Simulation summary

When the 3R-AlCuO2 (11-20) surface (d_slab = 5.7 Å) is calculated with r2SCAN+D3(BJ), the electron affinity is 2.81 eV.
We ran N12 on the monoclinic Pb4Se5Sn (100) surface (C2/m, No. 12) (d_slab = 12.4 Å) and found that its electron affinity is 3.46 eV.